{"compound": "single copper adatom at the B-type step edge, with its triangular microfacet, on titanium (0001)", "method": "r2SCAN+rVV10", "step-foot site energy referenced to the terrace [eV]": -0.510}
{"compound": "single Sn adatom at a type-A step edge (square microfacet) of Pd(111)", "method": "RPBE", "remark": "the slab's magnetism may be an artefact", "step-foot site energy referenced to the terrace [eV]": -0.711}
{"compound": "Au adatom at a close-packed Ag(100) step", "method": "PBEsol", "step-foot site energy referenced to the terrace [eV]": -0.278}